Within r2SCAN, Ga2Al2S2Te3Se (space group P1, No. 1) is found to have an average electron effective mass of 0.50 m0.
Within BEEF-vdW, neutral hafnium on the aluminum site (next to 3 Al, 8 Co and 3 Hf) in HfCo3Al2 (space group P-3m1, No. 164) (36-atom cell, chemical potentials of the pure elements) (remark: doubtful: it includes the strain energy of another functional's geometry) is found to have a formation enthalpy of 0.93 eV.
The (100) surface of SrAu2ZnGa (space group I-4m2) (10.7 Å film) was studied in r2SCAN, where its WF equals 3.60 eV.
stannite-type CZTSe was studied in HSE06, where its theoretical energy separation between the highest filled and lowest empty states equals 0.640 eV.
Within PBEsol, a tin dopant on a silicon site (site 3 of 3) in Y2Ir3GaSi4 (space group C222, No. 21) (sublattice concentration 1/12) is found to have a substitution energy E_sub of 0.80 eV.
Within PBEsol+DMFT, Fe9AlGa2 (space group P-3m1, No. 164) is found to have a theoretical electronic band gap of 0.00 eV.
A neutral rubidium vacancy in RbScF2Cl2 (space group P4/mmm, No. 123) (calculated in a cell of 24 atoms) was studied in PBEsol, where its net μ_spin per cell equals 0.918 μ_B and its maximum site-projected spin moment equals 0.097 μ_B.
The (101) surface of La2Ni2Ag (space group P4/mbm) (11.8 Å film) was studied in HISS, where its theoretical electronic band gap equals 0.00 eV.
Within r2SCAN, a tungsten dopant on a silicon site in hexagonal pentatitanium trisilicide (sublattice concentration 1/12) is found to have a substitution energy E_sub of 3.46 eV.
As measured, FeB (Pnma) has a work function of 3.6 eV. Within HSE06, a (100) slab of iron monoboride (FeB) (space group Cmcm, No. 63) (slab thickness = 5.7 Å) (remark: doubtful) is found to have a WF of 4.32 eV.
Hf4Cu11Ni (space group Cm, No. 8) was studied in HSE06 (remark: doubtful: it includes the strain energy of another functional's geometry), where its heat of formation equals -0.11 eV per atom.
Within EAM (force field), Ti3W4 (space group R-3m) is found to have a single-crystal elastic constant C44 of 75.36 GPa, a Poisson's ratio from the Hill-averaged bulk and shear moduli of 0.293, a longitudinal wave velocity of the polycrystalline aggregate of 4.923 km s⁻¹, a shear sound speed (polycrystalline) of 2.662 km s⁻¹ and a Debye characteristic temperature from elastic data of 346.0 K.
Bi substituting for Si in HfPtSi (space group Pnma) (1 in 8) was studied in r2SCAN, where its lattice parameter a equals 6.636 Å, its unit-cell edge length b equals 3.949 Å, its c lattice constant equals 7.619 Å, its avg. dopant–NN distance (9 neighbors) equals 2.838 Å and its relative change in mean atomic volume equals 3.978 %.
Within r2SCAN, the (001) surface of VO (space group P4/nmm) (4.5 Å film) is found to have a WF of 3.39 eV.
Within r2SCAN, a (110) slab of ScTiPd2 (space group P4/mmm, No. 123) (slab thickness = 4.5 Å) is found to have a WF of 3.71 eV.
A (010) slab of cobaltite (cobalt sulfarsenide) (slab thickness = 5.5 Å) was studied in PBEsol+U, where its E_surf equals 1.41 J/m^2.